vdW-DF-cx predicts that monoclinic TiNbMoSi<sub>6</sub> (space group P2, No. 3) (remark: doubtful: it includes the strain energy of another functional's geometry) has an energy of formation of -0.6 eV per atom.

rVV10 gives rhombohedral ordered MoS<sub>0.5</sub>SeTe<sub>0.5</sub> (space group R3m, No. 160) a lowest optical phonon at the zone centre (negative if imaginary) of 26.11 cm⁻¹.

TM gives cubic Zr<sub>6</sub>AuGa (space group Pm-3, No. 200) a density of states within about 0.2 eV of the Fermi level of 0.920 states/eV per atom.

PET-OMAD-S (machine-learned potential) predicts that trigonal Cd<sub>5</sub>SnS<sub>4</sub>Se<sub>2</sub> (space group P-3m1, No. 164) has a bulk modulus of 71 GPa.

LAK predicts that tetragonal LaRuSn (space group P4/nmm, No. 129) has a volume of 27 Å³ per atom.

GGA-PBEsol gives orthorhombic Cd<sub>2</sub>HgSeTe<sub>2</sub> (space group Imm2, No. 44) an energy of formation of -0.3 eV per atom.

GGA-PBEsol gives monoclinic SrGeAs<sub>2</sub>O<sub>8</sub> (space group C2/m, No. 12) (fixed SrGeP<sub>2</sub>O<sub>8</sub> cell) a mean electronic relative permittivity of 3.438 and a long-wavelength refractive index (mean over directions) of 1.854.

r²SCAN gives cubic AuNi (space group Pm-3m, No. 221) a density of 15.27 g/cm³, a mean distance to the nearest neighbour of 2.623 Å, a lattice constant a of 3.029 Å and a mean distance from the Ni site to its 8 nearest neighbours of 2.623 Å.

r²SCAN gives orthorhombic NbMo<sub>2</sub>Si<sub>6</sub> (space group C222, No. 21) ((001) plane strained biaxially by -1%) a volume of 13 Å³ per atom.

GGA-PBEsol gives tetragonal RbMgBi (space group P4/nmm, No. 129) a lowest optical phonon at the zone centre (negative if imaginary) of 52.03 cm⁻¹.

r2SCAN+D3(BJ) predicts that InGeTe3 (space group P-31m) (remark: doubtful) has a hole mass (harmonic mean over directions) of 0.432 m_e.

AM05 gives Li2YScSeS3 (space group Pm) a volume of 19 Å³ per atom.